## Co3NiGeSi3 in Amm2, no. 38
MACE-MPA-0 (machine-learned potential) results
remark: doubtful: the cell and its end members may not have kept one structure
energy of mixing ΔE_mix (reference states: Ni4GeSi3 and Co4GeSi3, both in space group Amm2): -11.85 meV/atom